| Formula | Space group | Case | Functional | Remark | Mean phonon-defect scattering rate from the force-constant change alone (0.5 THz) [ns⁻¹] | Mean phonon-defect scattering rate from the force-constant change alone (1 THz) [ns⁻¹] | Mean phonon-defect scattering rate from the force-constant change alone (1.5 THz) [ns⁻¹] | Mean phonon-defect scattering rate from the force-constant change alone (2 THz) [ns⁻¹] |
|---|---|---|---|---|---|---|---|---|
| zinc-blende InAs | F-43m | Mg on In's site, charge -1, no free-carrier scattering, 1e20 defects/cm³ | PBEsol (partly with r²SCAN force constants) + T-matrix and Boltzmann transport | the same calculation in r2SCAN missed its lab check on dopants that give free carriers; the defect's scattering is probably a little low; the change in the bonds probably reaches beyond the atoms calculated; the host's gap nearly or wholly closes in this functional | 0.054 | 2.6 | 22 | 18 |